According to r2SCAN-L, orthorhombic InGaNSb [Pmn2$_1$, No. 31] has an electronic DOS in a window of about ±0.4 eV centered on the Fermi energy of 0.161 states/eV per atom.